First-principles data

compound & symmetry & theory & result \\
\hline
ScCoH2 & Pmmm & PBE & average DOS within approximately ±0.2 eV of the Fermi level 0.560 states/eV per atom; mean Fermi velocity ⟨v$_F$⟩ 3.051 10⁵ m/s; spin polarization near E$_F$ 3.77 %; maximum local spin moment 0.279 μ_B \\
trigonal In$_2$PBi & P3m1 & PBEsol & average DOS within approximately ±0.2 eV of the Fermi level 0.147 states/eV per atom \\
Mg3P & Pm-3m & PBEsol & average DOS within approximately ±0.2 eV of the Fermi level 0.381 states/eV per atom \\
tetragonal HgSiSb$_2$ & P4/mmm & rSCAN & average DOS within approximately ±0.2 eV of the Fermi level 0.400 states/eV per atom; mean Fermi velocity ⟨v$_F$⟩ 9.688 10⁵ m/s \\